Simulation summary

crystal, symmetry, case, functional, length of the most stretched In–As bond at 0% shear strain [Å], length of the most stretched In–As bond at 1.4% shear strain [Å], length of the most stretched In–As bond at 3.5% shear strain [Å], length of the most stretched In–As bond at 7% shear strain [Å], length of the most stretched In–As bond at 10.5% shear strain [Å], length of the most stretched In–As bond at 14% shear strain [Å]
InAs, F-43m, "in shear on (111) along [1-10], other stresses relaxed", r2SCAN meta-GGA, 2.646, 2.646, 2.647, 2.650, 2.655, 2.663